With harmonic transition-state theory on rev-vdW-DF2, we obtain for the NH3* + O* → NH2* + OH* step on the (321) surface of Mo (remark: this method missed its lab check on barriers) a log10(k_rev/s⁻¹) at 300 °C, per site at unit coverages of 3.4.